Calculated properties

Task: estimate the r2SCAN+rVV10 result for MeOH adsorbed on Ge(100)-(2×1), with one SH and one H on each dimer, and every SH on the same side of the row (not dissociated, surface concentration 0.78E14 cm-2).
Answer: shortest hydrogen bond (S-H···O, from the surface's H to the acceptor) 1.94 Å, largest change in O-H bond length on adsorption 0.015 Å, largest change in C-O bond length on adsorption 0.008 Å and largest change in C-H bond length on adsorption 0.007 Å

Task: estimate the r2SCAN+rVV10 result for HBr on OH-terminated Si(111), all top-layer Si dangling bonds capped by OH (not dissociated, surface concentration 0.87E14 cm-2) (remark: an idealized termination; at best metastable, as a reacted form is lower in r2SCAN+rVV10).
Answer: shortest hydrogen bond (O-H···Br, from the surface's H to the acceptor) 2.72 Å and largest change in Br-H bond length on adsorption 0.007 Å